When In6P4AsSb (P3m1) (-3% biaxial strain in the (0001) plane, other dimensions held) is calculated with DFT-r2SCAN, the calculated band gap is 0.00 eV.
When Cd2Ge3O8 (C2/m) is calculated with DFT-HSE06, the calculated band gap is 3.55 eV.
When Cd2PbSnBr4I4 (P-1, No. 2) ((100) biaxial strain, ε = +1.5%) is calculated with DFT-HSE06, the calculated band gap is 2.89 eV.
When orthorhombic GeS (Pnma) (+1.8% shear strain between [100] and [010]) is calculated with DFT-HSE06, the calculated band gap is 1.72 eV. Measurements on unstrained GeS (Pnma) find a band gap of 1.65 eV.
We ran DFT-r2SCAN on Ta3Zr (Fm-3m, No. 225) (cell parameters taken from TiTa3) and found that its calculated band gap is 0.00 eV.
We ran HSE06+D3(BJ) on TeO2Cl2 (P4/mmm, No. 123) and found that its calculated band gap is 1.08 eV.
When Ge2SeTe (P21/m) is calculated with GW (G0W0 from PBE) (remark: doubtful: the step to a band edge, which was taken from another method's bands, may not hold here), the calculated band gap is 0.40 eV.
We ran mBJ on LiBa4Bi3O12 (Im-3m) (-2% uniaxial strain along [111]) and found that its calculated band gap is 1.91 eV.
When C10H12N2 (Cc, No. 9) (at a pressure of 2 GPa) is calculated with rVV10 (remark: doubtful: the cell isn't fully relaxed), the calculated band gap is 2.41 eV.
We ran PBEsol+D3(BJ) on KCdCO3Cl (P-6m2) and found that its calculated band gap is 1.56 eV.
We ran optB88-vdW on TlCsF2 (Amm2, No. 38) (cell parameters taken from RbTlF2) (remark: doubtful: it relaxed to a cell whose proportions differ from the given one's by over 8%) and found that its calculated band gap is 2.99 eV.
We ran rVV10 on C14H18Au2Cl4N2 (C2/m, No. 12) and found that its calculated band gap is 1.06 eV.
We ran BLYP on Ag2MgGeSe4 (P1, No. 1) (remark: doubtful: the gap is so narrow that the bands may be crossed or inverted) and found that its calculated band gap is 0.14 eV.
When trigonal BaSi2 (P-3m1) (+0.75% biaxial strain in the (11-20) plane) is calculated with DFT-HSE06, the calculated band gap is 0.00 eV. In experiments on unstrained BaSi2 (orthorhombic BaSi2 type, Pnma), the band gap is 1.3 eV (300 K, indirect).
When Ge2TeSe6 (C2/m, No. 12) is calculated with DFT-HSE06, the calculated band gap is 0.00 eV.
We ran DFT-HSE06 on TiSi2O6 (C2, No. 5) (+1.2% strain applied along the [010] axis) and found that its calculated band gap is 6.03 eV.